Calculated properties

Q: What does r²SCAN+rVV10 give for a surface Mo atom (bonded to 10 Mo, and to Si of the adsorbate; 0.1 Å above the adsorbate-free surface's top heavy atom; one of 2 alike) beside reacted SiH2I2 (split into Si (on Mo), 2 × H (on Mo) and 2 × I (on Mo)) on bare Mo(110) (coverage 0.89 per nm²) (remark: other products may be lower)?
A: The shortest bond length Mo-Mo is 2.71 Å, the longest bond length Mo-Mo is 3.22 Å and the bond length Mo-Si (to the adsorbate) is 2.71 Å.